Task: estimate the HSEsol result for ordered In₀.₆Al₀.₄Sb (100) (space group Imm2) (9.0 Å film).
Answer: ionization energy 5.11 eV

Q: What does HSE give for 2H-YCuO₂ (112̄0) (5.3 Å film)?
A: The ionization energy is 4.63 eV.

Task: estimate the GGA-PBEsol result for the (100) surface plane of strontium selenite (SrSeO₃) (space group P2₁/m) (4.2 Å film).
Answer: ionization energy 5.57 eV

Task: estimate the LDA result for Rb₂Pd₃S₄ (010) (space group Fddd) (5.4 Å film).
Answer: ionization energy 3.67 eV

Q: What does GGA-PBEsol give for the (010) surface of SrCuTaS4 (space group P21/m) (8.3 Å film)?
A: The ionization energy is 5.67 eV.

Task: estimate the TM result for InGa₄As₂Sb₃ (100) (space group I4̄m2) (4.3 Å film).
Answer: ionization energy 4.65 eV

Q: What does r2SCAN+D4 give for CsLiMgS₂ (100) (space group I4̄m2) (8.3 Å film)?
A: The ionization energy is 5.28 eV.

Q: What does GGA-PBEsol give for the (11-20) surface of LiSrP (space group P-6m2) (8.5 Å film)?
A: The ionization energy is 2.88 eV.

Task: estimate the r²SCAN result for the (010) surface of Sc2In2GaN5 (space group Immm) (4.6 Å film).
Answer: ionization energy 4.31 eV

Q: What does PBEsol+D3(BJ)-ATM+SOC give for a (11-20) film of InAl₂NAs₂ (about 8 Å thick (on the ordered crystal's own axes), with P for the outermost As)?
A: The ionization energy is 5.40 eV.

Task: estimate the GGA-PBEsol result for RbLi₂F₃ (100) (space group I4/mmm) (3.8 Å film).
Answer: ionization energy 6.92 eV

Task: estimate the GGA-PBEsol result for Rb₂NaRhBr₆ (101̄0) (space group P3̄m1) (12.7 Å film).
Answer: ionization energy 5.20 eV

Q: What does GGA-PBEsol give for RbLiRhF₆ (112̄0) (space group P312) (5.3 Å film)?
A: The ionization energy is 7.13 eV.

Q: What does HSE give for a sheet of calcium hydride iodide (CaHI)?
A: The ionization energy is 7.17 eV.

Task: estimate the r²SCAN result for YAl₃O₆ (001) (space group C2/c) (10.2 Å film).
Answer: ionization energy 6.43 eV

Task: estimate the HSE result for a sheet of YFeF₆ (space group C2/m) (2 layers).
Answer: ionization energy 10.62 eV